Simulation summary

1. Ta3N5 (space group Cmcm), interstitial W: DD-RSH-CAM (remark: this charge state isn't settled) distance from the W atom to its nearest neighbour, N (charge +6) 1.97 Å, distance from the W atom to its nearest neighbour, N (charge +4) 2.14 Å, distance from the W atom to its nearest neighbour, N (charge +2) 2.17 Å
2. h-BN (space group P63/mmc), W on B's site: HSE06 distance from the W atom to its nearest neighbour, N (charge -1) 1.95 Å, displacement of the W atom from the lattice site (charge -1) 1.43 Å, distance from the W atom to its nearest neighbour, N (charge -2) 2.01 Å, displacement of the W atom from the lattice site (charge -2) 1.45 Å
3. monoclinic ordered Ga0.125Al0.875N (space group Cm), W-on-Ga substitution, atomically ordered alloy: r2SCAN distance from the W atom to its nearest neighbour, N (charge +3) 1.88 Å, displacement of the W atom from the lattice site (charge +3) 0.04 Å, distance from the W atom to its nearest neighbour, N (charge +2) 1.92 Å, displacement of the W atom from the lattice site (charge +2) 0.10 Å, distance from the W atom to its nearest neighbour, N (charge +1) 1.98 Å, displacement of the W atom from the lattice site (charge +1) 0.18 Å